DFT results

* GaAl2N2As (P21), (100) surface, 10.3 Å film: PBE valence band maximum below the vacuum level 5.37 eV
* AuH<sub>4</sub>CoO<sub>4</sub> (P-1), freestanding sheet, 2-layer: LDA+U valence band maximum below the vacuum level 3.89 eV
* BaAl<sub>2</sub>Te<sub>4</sub> (I422), (100) face, slab thickness = 4.2 Å: PBEsol valence band maximum below the vacuum level 5.27 eV
* BaCO<sub>3</sub> (C2/m), (100) face, slab thickness = 13.5 Å: PBEsol valence band maximum below the vacuum level 5.36 eV
* zinc-blende CdSe (F-43m), (110) face, slab thickness = 8.8 Å: PBE valence band maximum below the vacuum level 5.73 eV [experiment: CdSe (wurtzite, P63mc): ionisation energy = 6.62 eV ((110) face, photothreshold)]
* GaInO3 (R-3), (0001) surface, 4.7 Å film: r2SCAN valence band maximum below the vacuum level 5.35 eV
* manganese tungstate (P2/c), (001) facet, 10.0 Å slab: PBE valence band maximum below the vacuum level 5.22 eV
* Sn<sub>2</sub>Si<sub>3</sub>C<sub>4</sub>Ge (P3m1), (11-20) face, slab thickness = 3.4 Å: revPBE valence band maximum below the vacuum level 4.48 eV
* SnPtTeSSe<sub>2</sub>, neutral selenium-on-platinum antisite defect (Se<sub>Pt</sub>) in a sheet, 36-atom supercell: r2SCAN (remark: doubtful) valence band maximum below the vacuum level 5.71 eV
* BiSeI (Pnma), (010) face, slab thickness = 8.4 Å: LDA valence band maximum below the vacuum level 6.05 eV [experiment: BiSeI (Pnma): ionisation energy = 6.3 eV (approximate; BiOI contamination observed on sample surface)]
* Pb<sub>2</sub>SSe (R-3m), (11-20) face, slab thickness = 4.2 Å: r2SCAN valence band maximum below the vacuum level 4.99 eV
* epsilon-MoO<sub>3</sub>, freestanding sheet, 2-layer: vdW-DF2 valence band maximum below the vacuum level 8.66 eV [experiment: MoO3 (Pnma): ionisation energy = 9.5 eV]